Ga3Sn in Cmcm
functional: r2SCAN
cell volume per atom: 20.5 Å³ per atom